DFT results

pair of neutral Ne and Ta atoms in vacuum, most stable electronic state found, E = 0 for the dissociated atoms by scalar-relativistic PBE0 (remark: not checked against measurements; lacks spin-orbit coupling, which matters here) -> interaction energy (1.4 Å apart) 13.37 eV, interaction energy (1.5 Å apart) 8.603 eV, interaction energy (1.6 Å apart) 5.615 eV, interaction energy (1.8 Å apart) 2.412 eV, interaction energy (2 Å apart) 1.117 eV, interaction energy (2.2 Å apart) 0.595 eV
phenol adsorbed on α-quartz SiO2(0001) with 9.7 geminal silanols per nm², associative (non-dissociative) adsorption at 0.70 nm⁻² by r2SCAN+rVV10 -> net Bader charge on the adsorbate 0.03 e, vacuum level shift on adsorption -0.13 eV
InGaZnO4 quenched into the amorphous state at 3 K ps⁻¹, Zn atom (bonded to 4 O; 3.80 Å from the defect) at an O vacancy (charge +2; the missing O was bonded to 2 In, 1 Ga and 1 Zn; nearest metals In at 2.4 Å, In at 2.5 Å, Zn at 2.5 Å, Ga at 2.9 Å and Ga at 3.4 Å) by LAK on r2SCAN geometries (remark: such values missed their lab check; a learned potential made the glass) -> quadrupole coupling C_Q of ⁶⁷Zn 19.7 MHz
bare Cu(111) surface, reaction Zr(NMe2)4 → C8H23N4Zr* + H* (by C-H scission; Zr(NMe2)4 = tetrakis(dimethylamido)zirconium) at a full inhibitor layer of acetic acid (bound by AcOH → C2H3O2* + ½ H2; 6.7 per nm²), less one molecule per cell,, 1.48 nm² periodic slab, gas held at 10 Pa by transition-state theory on r2SCAN+rVV10 (remark: not checked against measurements; an unconfirmed saddle; the inhibitors move aside, over an unknown barrier; with estimated vibrations) -> Arrhenius activation energy of the reaction from the adsorbed state (250 °C) 0.37 eV, log10 of the prefactor of the reaction from the adsorbed state in s⁻¹ (250 °C) 10.7, log10 of the rate constant of the reaction from the adsorbed state in s⁻¹ (250 °C) 7.1, log10 of the reverse rate constant in s⁻¹ (250 °C) 6.6, log10 of the reaction probability per collision (250 °C) -4.2
TaReSi (#46), at the r2SCAN equilibrium geometry, lattice constants ordered c < a < b by LAK + Boltzmann transport with a constant mean free path (remark: not checked against measurements) -> transverse orbital magnetoresistance Δρ/ρ (averaged over three axes, with field times mean free path at 100 T nm) 1.2 %, transverse orbital magnetoresistance Δρ/ρ (averaged over three axes, with field times mean free path at 1000 T nm) 46 %, longitudinal orbital magnetoresistance Δρ/ρ (averaged over three axes, with field times mean free path at 100 T nm) 0.26 %, longitudinal orbital magnetoresistance Δρ/ρ (averaged over three axes, with field times mean free path at 1000 T nm) 5.8 %
perovskite SrTiO3:Ge (1 Ge_Ti per 8 f.u.), R-3 phase, no external stress by r2SCAN+rVV10 (remark: not checked against measurements; its symmetry isn't settled) -> effective coordination number of Ti 6, largest displacement of Ti from its ideal site 0.00 Å, mean bond length of Ge 1.909 Å, shortest bond of Ge 1.909 Å, effective coordination number of Ge 6, largest displacement of Ge from its ideal site 0.00 Å
W adatom on free-standing 1H-phase MoS2 monolayer under 2% biaxial tension with a top-face and a bottom-face S vacancy placed as close as possible by r2SCAN+rVV10 (remark: this method missed its lab check) -> binding energy (at its deepest site, against the free atom, positive if bound) 5.72 eV, energy relative to the free atom (at the transition state for passing through) -3.60 eV, energy relative to bulk W (at its deepest site) 2.64 eV, energy relative to bulk W (at the transition state for passing through) 4.76 eV, energy relative to an adatom on the pristine sheet (at its deepest site) -1.53 eV, energy relative to an adatom on the pristine sheet (at the transition state for passing through) 0.59 eV
bare Mo(110) surface, full inhibitor layer of butylamine (bound by BuNH2 → C4H10N* + ½ H2), 1.54 nm² slab cell, inhibitor loading 5.9 molecules/nm² by optB88-vdW//r2SCAN+rVV10 (remark: r2SCAN+rVV10 missed its lab check on layers' densities and losses) -> mean reaction energy per molecule -1.61 eV, reaction energy of putting back the most weakly held molecule -1.37 eV
gaseous MoCl2(CO)3, name: tricarbonyldichloromolybdenum by ωB97X-D3(BJ) (remark: a ground state's spin is unsure) -> Hirshfeld charge on the Mo atom 0.46 e, least positive Hirshfeld charge on one Cl atom -0.23 e, most positive Hirshfeld charge on one Cl atom -0.20 e, least positive Hirshfeld charge on one carbonyl ligand -0.01 e, most positive Hirshfeld charge on one carbonyl ligand 0.00 e
freestanding (110)-oriented monoclinic HfO2 (P21/c) thin film with a thickness of 8 cation layers, each surface carrying 3 added HF per 38 Å² by r2SCAN+rVV10 (remark: not checked against measurements) -> mean bond length in cation layer 1 (counted from the surface, mean of both faces) 2.096 Å, mean bond length in cation layer 2 (counted from the surface, mean of both faces) 2.118 Å, mean bond length in cation layer 3 (counted from the surface, mean of both faces) 2.127 Å, mean bond length in cation layer 4 (counted from the surface, mean of both faces) 2.126 Å
wurtzite AlN co-doped with Zn (4.17% of cation sites) and Ta (2.08% of cation sites), zero stress, one Al45Zn2TaN48 special quasirandom structure (SQS), single-domain by r2SCAN+rVV10 (remark: this method missed its lab check) -> piezoelectric constant d33 5.7 pm/V, piezoelectric constant d31 -2.3 pm/V, piezoelectric constant d15 -2.7 pm/V, piezoelectric constant d33,f of a clamped film (along c) 4.27 pm/V
diamond-cubic Ge (Fd-3m), interstitial Mg, charge +2, no free-carrier scattering by PBEsol (partly with r2SCAN force constants) + T-matrix and Boltzmann transport (remark: the same calculation in r2SCAN missed its lab check on dopants that give free carriers; the host's gap nearly or wholly closes in this functional) -> threshold defect concentration (lowering the lattice thermal conductivity at 300 K by 10%) 4.5e+19 cm⁻³
monoclinic ZrO2 (#14), Si_Zr–O_i complex, charge 0, at a 3-fold site of O, C1 symmetry, local vibrational mode: the highest of 2, mainly a stretch of O-O by RPBE at r2SCAN's lattice (remark: its lab check passed, but had no case like this; the structure may be metastable in r2SCAN) -> harmonic wavenumber 919 cm-1
CH3NCH on the Si-terminated (021) facet of TiSi2 in the C49 structure (axis convention a < c < b) by optB88-vdW//rev-vdW-DF2 (remark: the same calculation in rev-vdW-DF2 missed its lab check) -> formation energy (against CH4(g), NH3(g) and H2(g)) 1.64 eV
CO⁺ + FeI(CO)3 + 2e⁻ fragmentation channel of gas-phase FeI(CO)4 under electron impact by PBE0-D3(BJ)//ωB97X-D3(BJ) (remark: not checked against measurements; a ground state's spin is unsure) -> thermochemical threshold energy at 0 K 15.13 eV
the first transition state in the aqueous cleavage of the Ge-S bond of GeH2(OH)-SGeH3 (a cluster model of GeS2) by water, 3 further explicit waters, in pure water, associative path; at this point: Ge-O forms and 3 H transfers by B3LYP-D4/C-PCM -> Ge-S distance (bond to the leaving group) 2.622 Å, magnitude of the imaginary frequency 493 cm-1, Ge-O distance (forming bond) 1.944 Å, angle between the forming bond and the bond to the leaving group 176 degrees